{"formula": "ordered Sc0.8Al0.2N", "sg": "C2/m", "xc": "PBEsol", "wavenumber of the lowest-lying optical phonon at the Brillouin zone centre (negative if imaginary) [cm⁻¹]": 205.2}
{"formula": "Ni2CoMn", "sg": "Pmmm", "xc": "MEAM (force field)", "remark": "not the ground state", "wavenumber of the lowest-lying optical phonon at the Brillouin zone centre (negative if imaginary) [cm⁻¹]": 135.2}
{"formula": "NiPdSi", "sg": "P3m1", "xc": "PBEsol", "wavenumber of the lowest-lying optical phonon at the Brillouin zone centre (negative if imaginary) [cm⁻¹]": 112.8}
{"formula": "ordered In0.6Al0.4P", "sg": "I-4m2", "xc": "PBEsol", "wavenumber of the lowest-lying optical phonon at the Brillouin zone centre (negative if imaginary) [cm⁻¹]": 54.13}
{"formula": "ordered SbSBr0.5I0.5", "sg": "Pmn2_1", "xc": "PET-OMat-S+D3(BJ) (machine-learned potential)", "wavenumber of the lowest-lying optical phonon at the Brillouin zone centre (negative if imaginary) [cm⁻¹]": 30.03}
{"formula": "BaAl2P2", "sg": "P63/mmc", "xc": "PBE", "wavenumber of the lowest-lying optical phonon at the Brillouin zone centre (negative if imaginary) [cm⁻¹]": 43.39}
{"formula": "AgInSn", "sg": "P3m1", "xc": "PBEsol", "wavenumber of the lowest-lying optical phonon at the Brillouin zone centre (negative if imaginary) [cm⁻¹]": 60.60}
{"formula": "ordered Cd0.8Hg0.2S0.2Se0.8", "sg": "R3m", "xc": "Stillinger-Weber (force field)", "wavenumber of the lowest-lying optical phonon at the Brillouin zone centre (negative if imaginary) [cm⁻¹]": 36.73}
{"formula": "MoW6", "sg": "C2/m", "xc": "EAM (force field)", "wavenumber of the lowest-lying optical phonon at the Brillouin zone centre (negative if imaginary) [cm⁻¹]": 94.34}
{"formula": "Al5Cu", "sg": "Cmmm", "xc": "PBEsol", "wavenumber of the lowest-lying optical phonon at the Brillouin zone centre (negative if imaginary) [cm⁻¹]": 92.95}
{"formula": "Hf2ZrS6", "sg": "C2/m", "xc": "PET-OMat-S+D3(BJ) (machine-learned potential)", "wavenumber of the lowest-lying optical phonon at the Brillouin zone centre (negative if imaginary) [cm⁻¹]": 55.57}
{"formula": "ordered Hf0.5Zr0.25Ti0.25N", "sg": "C2/m", "xc": "PBEsol", "wavenumber of the lowest-lying optical phonon at the Brillouin zone centre (negative if imaginary) [cm⁻¹]": 129.7}
{"formula": "ordered PtGe0.5Si0.5", "sg": "Pmn2_1", "xc": "PET-OMAD-S (machine-learned potential)", "wavenumber of the lowest-lying optical phonon at the Brillouin zone centre (negative if imaginary) [cm⁻¹]": 30.54}
{"formula": "SnNiAg2", "sg": "P4/nmm", "xc": "PBEsol", "wavenumber of the lowest-lying optical phonon at the Brillouin zone centre (negative if imaginary) [cm⁻¹]": 75.32}
{"formula": "ordered Cs0.5Na0.5F", "sg": "R-3m", "xc": "PET-MAD-S 1.6+D3(BJ) (machine-learned potential)", "wavenumber of the lowest-lying optical phonon at the Brillouin zone centre (negative if imaginary) [cm⁻¹]": 86.18}
{"formula": "AuCoGeSi", "sg": "Pmn2_1", "xc": "MACE-MPA-0 (machine-learned potential)", "wavenumber of the lowest-lying optical phonon at the Brillouin zone centre (negative if imaginary) [cm⁻¹]": 37.18}
{"formula": "Ag2Mg", "sg": "Immm", "xc": "EAM (force field)", "remark": "doubtful: it relaxed to a cell whose proportions differ from the given one's by over 8%", "wavenumber of the lowest-lying optical phonon at the Brillouin zone centre (negative if imaginary) [cm⁻¹]": 85.06}
{"formula": "SnCdSb2", "sg": "R3m", "xc": "PBE", "wavenumber of the lowest-lying optical phonon at the Brillouin zone centre (negative if imaginary) [cm⁻¹]": 31.47}
{"formula": "W2MoN3", "sg": "Cm", "xc": "PBE", "wavenumber of the lowest-lying optical phonon at the Brillouin zone centre (negative if imaginary) [cm⁻¹]": 123.4}
{"formula": "ordered Cd0.2Hg0.2Zn0.6S", "sg": "R3m", "xc": "PET-OMat-S (machine-learned potential)", "wavenumber of the lowest-lying optical phonon at the Brillouin zone centre (negative if imaginary) [cm⁻¹]": 28.41}
{"formula": "AlGaInP3", "sg": "P3m1", "xc": "PET-OMAD-S (machine-learned potential)", "wavenumber of the lowest-lying optical phonon at the Brillouin zone centre (negative if imaginary) [cm⁻¹]": 52.60}
{"formula": "InGaSe2", "sg": "R3m", "xc": "PET-MAD-S 1.6+D3(BJ) (machine-learned potential)", "wavenumber of the lowest-lying optical phonon at the Brillouin zone centre (negative if imaginary) [cm⁻¹]": 45.70}
{"formula": "WIrO4", "sg": "Cmmm", "xc": "SevenNet-l3i5 (machine-learned potential)", "wavenumber of the lowest-lying optical phonon at the Brillouin zone centre (negative if imaginary) [cm⁻¹]": 107.7}
{"formula": "MnCuInAl", "sg": "P4mm", "xc": "PBE", "wavenumber of the lowest-lying optical phonon at the Brillouin zone centre (negative if imaginary) [cm⁻¹]": 99.11}
{"formula": "PtIrO4", "sg": "Cmmm", "xc": "PBE", "wavenumber of the lowest-lying optical phonon at the Brillouin zone centre (negative if imaginary) [cm⁻¹]": -159.2}
{"formula": "Cu2NiPt", "sg": "Pmm2", "xc": "PBEsol", "wavenumber of the lowest-lying optical phonon at the Brillouin zone centre (negative if imaginary) [cm⁻¹]": 107.8}
{"formula": "Pd3PtTe4", "sg": "P-3m1", "xc": "PBEsol", "wavenumber of the lowest-lying optical phonon at the Brillouin zone centre (negative if imaginary) [cm⁻¹]": 42.76}
{"formula": "InScYN3", "sg": "P3m1", "xc": "PET-OMAD-S (machine-learned potential)", "wavenumber of the lowest-lying optical phonon at the Brillouin zone centre (negative if imaginary) [cm⁻¹]": 106.5}
{"formula": "Ni2TiSrSb2", "sg": "R3m", "xc": "MACE-MPA-0 (machine-learned potential)", "wavenumber of the lowest-lying optical phonon at the Brillouin zone centre (negative if imaginary) [cm⁻¹]": 74.39}
{"formula": "In4NPAs2", "sg": "Cm", "xc": "PET-OMat-S (machine-learned potential)", "wavenumber of the lowest-lying optical phonon at the Brillouin zone centre (negative if imaginary) [cm⁻¹]": 39.57}
{"formula": "ZnHgCdTe3", "sg": "Cm", "xc": "PBE", "wavenumber of the lowest-lying optical phonon at the Brillouin zone centre (negative if imaginary) [cm⁻¹]": 27.47}
{"formula": "Ge2SSe", "sg": "P21/m", "xc": "rVV10", "wavenumber of the lowest-lying optical phonon at the Brillouin zone centre (negative if imaginary) [cm⁻¹]": 32.91}